HfZrO4 [Pc], Al on Zr's site next to F on O's site, polar orthorhombic phase, Hf and Zr in alternate (001) planes, charge +1, spin 1/2, on the O site with 2 Hf and 1 Zr at a mean 2.11 Å, about C1 symmetry, nucleus: Zr with 7 O at 2.08 to 2.26 Å, 3.6 Å from the atom with the most spin by r2SCAN on HSE06 geometries (remark: a lower, rearranged state exists; the isotropic part lacks core polarization; in a test radical the isotropic part was over 25% off the all-electron value) → axial hyperfine parameter b of ⁹¹Zr (defined by A∥ = a + 2b) -0.32 MHz
monoclinic ZrO2 [P21/c], Sn on Zr's site, charge -1, spin 1/2, about C1 symmetry, nucleus: Zr with 7 O at 2.07 to 2.27 Å, 3.52 Å from the atom with the most spin by r2SCAN on HSE06 geometries (remark: this charge is never the stable one; the isotropic part lacks core polarization; in a test radical the isotropic part was over 25% off the all-electron value) → axial hyperfine parameter b of ⁹¹Zr (defined by A∥ = a + 2b) 0.39 MHz
ZrSiO4 [I41/amd], vacancy of O next to a vacancy of O, charge -3, spin 1/2, about C1 symmetry, nucleus: Zr with 6 O at 2.20 to 2.68 Å and 1 Zr at 3.09 Å, with the most spin by DD-PBE0 on HSE06 geometries (remark: hardly checked against measurements for such a metal; the orbital term is left out, and may be large; the isotropic part lacks core polarization) → axial hyperfine parameter b of ⁹¹Zr (defined by A∥ = a + 2b) 15.0 MHz